Simulation summary

| Formula | System | Functional | Remark | Result |
|---|---|---|---|---|
| m-ZrO2(-111) hydroxylated with 4.5 bridging OH nm⁻² | reaction Hf(NEtMe)4 → Hf(NEtMe)3* + NEtMe* (with further changes of bonds; Hf(NEtMe)4 = tetrakis(ethylmethylamido)hafnium), 1.33 nm² cell | HSE06-D3(BJ)//r²SCAN+rVV10 | not checked against measurements; other bonds change too | reaction energy (from the separated reactants to the adsorbed products, with the surface annealed) -4.94 eV |
| Cl-covered Si(001)-2×1 with rebonded SB steps | reaction Si2H6(g) + Cl* → SiH3* + SiH3Cl(g) (exchange with a surface group; the two bonds swap partners) at a surface Si atom that is rebonded to a step, 4.73 nm² cell | rev-vdW-DF2//r²SCAN+rVV10 | not checked against measurements; other bonds change too; the product isn't quite the equation's | reaction energy (from the separated reactants to the separated products) -0.30 eV; reaction energy (from the separated reactants to the adsorbed products, before desorption) 1.34 eV |
| a-HfO2 with a surface OH coverage of 6.7 per nm² | reaction [C4H9S]* + Hf(NMe2)4 → NMe2* + [C4H9S]Hf(NMe2)3 (Hf(NMe2)4 = tetrakis(dimethylamido)hafnium) at a full inhibitor layer of butanethiol (bound by BuSH + OH* → C4H9S* + H2O; 3.3 per nm²), less one molecule per cell,, 1.19 nm² cell | r²SCAN+rVV10 | not checked against measurements; in the adsorbed product the ligand only bridges to the surface; one patch of a glass that a learned potential made | reaction energy (from the separated reactants to the adsorbed products) -1.28 eV |
| reaction IrH* + H* → Ir* + H2* on Al/Ir-terminated IrAl(110) | - | optB88-vdW//rev-vdW-DF2 | this method puts whole depositions too far uphill | reaction energy (each species adsorbed separately) 1.01 eV |
| amorphous Si3N4 functionalized with NH2 (4.3/nm²) and NH (4.3/nm²) | etch step (*N)3Si(NH2) + HF(g) → (*N)3SiF + NH3(g) (HF replacing NH2), at the Si that starts bonded to N at 1.72, N at 1.75, N at 1.77 and N at 1.77 Å, whose 1.72 Å bond breaks, 1.16 nm² cell | HSE06-D3(BJ)//r²SCAN+rVV10 with a CCSD(T) cluster correction | not checked against measurements; its edge-sharing tetrahedra may be unusually reactive; one patch of a glass that a learned potential made; one site of one small amorphous model; the surface is metastable, as it has a lower form | reaction energy (from the separated reactants to the separated products) -0.99 eV; reaction energy (from the separated reactants to the adsorbed products, before desorption) -1.38 eV; desorption energy of the gaseous product 0.38 eV |
| a-Al2O3 with a surface OH coverage of 7.2 per nm² | reaction PCl3 → PCl2* + Cl*, 1.11 nm² cell | rev-vdW-DF2//r²SCAN+rVV10 | not checked against measurements; one patch of a glass that a learned potential made; other bonds change too; the slab has a lower form | reaction energy (from the separated reactants to the adsorbed products, with the surface annealed) -0.86 eV |
| a-TiO2 with a surface OH coverage of 4.1 per nm² | reaction [C2H5O]* + Hf(NMe2)4 → NMe2* + [C2H5O]Hf(NMe2)3 (Hf(NMe2)4 = tetrakis(dimethylamido)hafnium) at a full inhibitor layer of ethanol (bound by EtOH + OH* → C2H5O* + H2O; 4.1 per nm²), less one molecule per cell,, 1.46 nm² cell | r²SCAN+rVV10 | not checked against measurements; in the adsorbed product the ligand only bridges to the surface; one patch of a glass that a learned potential made | reaction energy (from the separated reactants to the adsorbed products) -1.63 eV |
| the reaction CH3CH2C(O)CCHC* + O* → CH3CHC(O)CCHC* + OH* on Mo(110) | - | r²SCAN+rVV10//rev-vdW-DF2 | not checked against measurements | reaction energy (each species adsorbed separately) 0.94 eV |